Calculated properties

r2SCAN predicts that Be on Ga's site in β-Ga2O3 [C2/m] (on the 4i site with 4 O neighbours at a mean 1.85 Å) has a Bader charge on Be for defect charge state q = +1 of 1.76 e and a Bader charge on Be for defect charge state q = -1 of 1.77 e.
r2SCAN predicts that a substitutional Be impurity at the In site (BeIn) in ordered In$_{0.125}$Al$_{0.875}$N [Cm] (alloy with ordered site occupancies) has a Bader charge on Be for defect charge state q = -1 of 1.73 e.